Sr3AlN3 [P21/c] by r2SCAN meta-GGA -> bulk modulus K 86 GPa
tetragonal As2 Cs1 Fe2 [I4/mmm] by r2SCAN meta-GGA -> bulk modulus K 35 GPa
C6H11O5N [P1] by r2SCAN+rVV10 -> bulk modulus K 24 GPa
Y6C3SeS2 [C2/m] by r2SCAN meta-GGA -> bulk modulus K 108 GPa